Formula, Symmetry, Method, Result
tetragonal CsAuI3 perovskite, "I4/mmm, tetragonal", r²SCAN+rVV10, "holes' distance to the next band at their edge 0.57 eV; electrons' least distance to the next band, among the states near their edge 1.86 eV; holes' least distance to the next band, among the states near their edge 0.39 eV; distance from the electrons' edge to the other spin's 0.00 eV; distance from the holes' edge to the other spin's 0.00 eV"
HfNI, "Pmmn, orthorhombic", DFT (r2SCAN), "holes' distance to the next band at their edge 0.25 eV; electrons' least distance to the next band, among the states near their edge 1.53 eV; holes' least distance to the next band, among the states near their edge 0.20 eV; distance from the electrons' edge to the other spin's 0.00 eV; distance from the holes' edge to the other spin's 0.00 eV; mean hole mass within the layers in r2SCAN 0.32 mₑ"
Ca2SBr2, "R-3m, rhombohedral", r²SCAN+rVV10, "holes' distance to the next band at their edge 0.12 eV; electrons' least distance to the next band, among the states near their edge 1.61 eV; holes' least distance to the next band, among the states near their edge 0.03 eV; mean mass of the heavier carrier 1.19 mₑ; ratio of the heavier carrier's mean mass to the lighter one's 1.38"
CsMo2SbO8, Pcc2, DFT (r2SCAN), "holes' distance to the next band at their edge 0.42 eV; electrons' least distance to the next band, among the states near their edge 0.00 eV; holes' least distance to the next band, among the states near their edge 0.23 eV; distance from the electrons' edge to the other spin's 0.00 eV; distance from the holes' edge to the other spin's 0.00 eV"
In3AsTe2Br2, "P3m1, trigonal", r²SCAN+rVV10, "holes' distance to the next band at their edge 0.00 eV; electrons' least distance to the next band, among the states near their edge 0.47 eV; holes' least distance to the next band, among the states near their edge 0.00 eV; mean electron mass within the layers 0.09 mₑ"
InRhSe2Cl2, "P21/m, monoclinic", r²SCAN+rVV10, "holes' distance to the next band at their edge 0.66 eV; electrons' least distance to the next band, among the states near their edge 0.37 eV; holes' least distance to the next band, among the states near their edge 0.38 eV; electron mass in the lightest direction within the layers 0.51 mₑ; ratio of the heaviest to the lightest electron mass within the layers 7.5"
NaGe2H2(OH), "P-3m1, trigonal", r²SCAN+rVV10, "holes' distance to the next band at their edge 0.00 eV; electrons' least distance to the next band, among the states near their edge 0.19 eV; holes' least distance to the next band, among the states near their edge 0.00 eV; mean electron mass within the layers 0.07 mₑ"
KMnBi, "P4/nmm, tetragonal", r²SCAN+rVV10, "holes' distance to the next band at their edge 0.00 eV; electrons' least distance to the next band, among the states near their edge 0.50 eV; holes' least distance to the next band, among the states near their edge 0.00 eV"